Computed values

With r²SCAN with HSE06 band edges, we obtain for Gd incorporated on the Cu sublattice in Cu$_2$HfTe$_3$ (space group C2/m) (site 4i at 0.29 0 0.58, in the growth that favours it most) a formation energy (charge +1, Fermi level at VBM) of 1.65 eV and a formation energy (charge 0, Fermi level at VBM) of 2.14 eV. With PBE0, we obtain for the complex formed by Mg incorporated on the Zr sublattice and Al incorporated on the Zr sublattice in monoclinic zirconia (space group P2$_1$/c) (remark: the host may rearrange around Al_Zr–Mg_Zr(0)) a pairing energy (($\mathrm{Al_{Zr}}$-$\mathrm{Mg_{Zr}}$) (q = 0) from $\mathrm{Al_{Zr}}$ (q = 0) + $\mathrm{Mg_{Zr}}$ (q = 0), isolated defects minus complex) of 1.17 eV. With r²SCAN+U, we obtain for the (010) surface plane of fenaksite (KNaFeSi$_4$O$_{10}$) (O (out of 3 O) termination above Si, 2 O (out of 3 O) and KO$_2$) a mean of the two principal surface stresses (tension positive) of 0.4 N/m. Calculations on the (001) surface plane of ScSe$_2$ (space group C2/m) (Se termination above ScSe, from the bulk band edges) with DFT-HSE06 yield a conduction band minimum below the vacuum level of 4.5 eV. With r²SCAN+rVV10, we obtain for the (01-18) surface of CdGaSbSe (space group R3m) (ending in Se over CdGaSb, from the bulk band edges) a conduction band minimum below the vacuum level of 4.5 eV. With r²SCAN+rVV10, we obtain for Li(NH3)I (space group Cmc21) an exfoliation energy (E$_{exf}$) of 18.4 meV/Å², an energy of exfoliation of 41 meV per atom, an ionization potential (IP) of the isolated layer of 5.43 eV and a monolayer EA of 0.90 eV. Calculations on a random alloy of CaV0.875Ti0.125O3 (space group Pnma) with r²SCAN+U yield an atomic volume of 11 Å3/atom. With DFT-r2SCAN, we obtain for the (100) surface plane of Heusler Pd$_2$MnIn (half a layer of MnIn termination above 2 Pd) an out-of-plane displacement of outer manganese atoms (positive away from the slab centre) of -0.22 Å and an out-of-plane displacement of outer indium atoms (positive away from the slab centre) of -0.14 Å.